Simulation summary

With rVV10, we obtain for a sheet of InGeTe3 in P-31m (1 layer) a formation energy of -0.1 eV/atom.
With PBEsol, we obtain for the (100) surface of Ti4NbGa3 in I4/mcm (10.1 Å film) a work function of 4.1 eV.
Calculations on In<sub>2</sub>Ga<sub>2</sub>STe<sub>3</sub> in R3m with r2SCAN yield a bulk modulus of 40 GPa.
Calculations on LaCo<sub>2</sub>B<sub>2</sub> in I4/mmm with PET-MAD-S 1.6 (machine-learned potential) yield a volume of 13 Å³/atom.
With optB88-vdW, we obtain for neutral antisite Au on the Mg sublattice in MgScAu<sub>4</sub>Zn<sub>2</sub> in R-3m (supercell size: 32 atoms) a density of states within about 0.4 eV of the Fermi level of 0.364 states/eV per atom.
Calculations on a neutral vacant Al site in Fe<sub>2</sub>Pt<sub>3</sub>Al in Cmmm (supercell size: 36 atoms) with r2SCAN (remark: doubtful: the cells may be in different spin or electronic states, so their differences needn't come from the stated change) yield a density of states within about 0.4 eV of the Fermi level of 0.479 states/eV per atom, a spin polarisation near the Fermi level of -48.10 % and a net spin moment of the cell of 42.95 μB.
Calculations on actinium oxybromide(100) surface in P4/nmm (film thickness 8.5 Å) with HSE12 yield a calculated band gap of 5.2 eV.
With PBEsol, we obtain for FeNiSe<sub>4</sub> in P2<sub>1</sub>/c a magnetic moment of 0.0 μB/atom.